Computed values

With vdW-DF-cx, we obtain for In3B3N4As2 [Amm2] (remark: doubtful: it includes the strain energy of another functional's geometry) a ΔEf of 0.05 eV/atom.
With HSE06, we obtain for Sr3SnGe5P6 [Cm] (remark: doubtful: it includes the strain energy of another functional's geometry) a ΔEf of -0.43 eV/atom.
With HSE06, we obtain for Cd3Hg3Se2Te4 [Cm] a ΔEf of -0.46 eV/atom.
With SCAN+rVV10, we obtain for HfSnPtTe6 [P3m1] (remark: doubtful: it includes the strain energy of another functional's geometry) a ΔEf of -0.47 eV/atom.
Calculations on Hf3MoS5Te3 [P3m1] with MS-PBEl (remark: doubtful: it includes the strain energy of another functional's geometry) yield a ΔEf of -1.00 eV/atom.
Calculations on Nd2Ni4AlSi3 [P-4m2] with r2SCAN yield a ΔEf of -0.77 eV/atom.
Calculations on SrInAlF6 [P312] with MS2 (remark: doubtful: it includes the strain energy of another functional's geometry) yield a ΔEf of -3.18 eV/atom.
Calculations on Sr2PbSnO [P4/mmm] with HSE06 yield a ΔEf of -1.21 eV/atom.
Calculations on CsRb2MnO4 [I-42m] with LAK (remark: doubtful: it includes the strain energy of another functional's geometry) yield a ΔEf of -1.86 eV/atom.
With r²SCAN+SOC, we obtain for Cu7Cd [Fm-3m] a ΔEf of 0.07 eV/atom.
Calculations on AlAsSSe3 [P1] with MACE-MPA-0+D3(BJ) (machine-learned potential) yield a ΔEf of -0.35 eV/atom.
With LDA, we obtain for La4AlGa3O12 [P-1] (remark: doubtful: it includes the strain energy of another functional's geometry) a ΔEf of -3.14 eV/atom.